Q: What does B2GP-PLYP-D3(BJ)//ωB97X-D3(BJ) give for the gas-phase dissociation GaMe(O2CH) → GaMe + O2CH (remark: not checked against measurements)?
A: The ΔE_diss(0 K) is 3.34 eV.

Task: estimate the r2SCAN+rVV10 result for the reaction TiCl4 → TiCl3* + Cl* (dissociative adsorption) on clean Ru(0001) (cell cross-section 1.01 nm² parallel to the surface) (remark: this method missed its lab check on barriers; a higher saddle may lie on the way; other bonds change too; the saddle covers only a later part of the step).
Answer: transition-state energy relative to the adsorbed state 0.19 eV, ΔETS with reactants at infinite separation as reference -3.34 eV and Ea,rev 0.16 eV

Q: What does r2SCAN+rVV10 give for SO2 on an a-SiO2 surface with an OH density of 4.1 nm⁻² (coverage 0.69 per nm², reacted: 1 of its O on 1 Si, its S on 1 O, inserted into a surface bond, and in the surface 1 Si-O bond opened) (remark: this method missed its lab check; one small patch, and a learned potential made the glass; the surface is metastable, as it has a lower form; other products may be lower)?
A: The E_ads for reactive adsorption from the gas phase (negative if exothermic) is -0.85 eV.

Task: estimate the DFT-r2SCAN result for HfO2 (P21/c) (tensile loading ∥ [100], lateral and shear stresses relaxed, baddeleyite structure, a < b < c, monoclinic angle β = 100°).
Answer: length of the most stretched Hf–O bond at 0% tensile strain 2.163 Å, length of the most stretched Hf–O bond at 1% tensile strain 2.166 Å, length of the most stretched Hf–O bond at 2.5% tensile strain 2.174 Å, length of the most stretched Hf–O bond at 5% tensile strain 2.192 Å, length of the most stretched Hf–O bond at 7.5% tensile strain 2.216 Å and length of the most stretched Hf–O bond at 8.8% tensile strain 2.231 Å